Q: What does r2SCAN give for Cl_O in a-InGaZnO4 (O site, pre-defect bonds 1.89/1.89 Å to Ga and 2.20 Å to In, EF = EC, vs. ½Cl2 and ½O2) (remark: a learned potential made the glass; not checked against measurements; one site in one model)?
A: The energy of formation for charge state +1 is 2.03 eV and the energy of formation for charge state -1 is 3.88 eV.